Computed values

1. MgPtNiAl (space group F-43m, #216), (110) slab, 17.0 Å film: r2SCAN-L E_vac − E_F 4.3 eV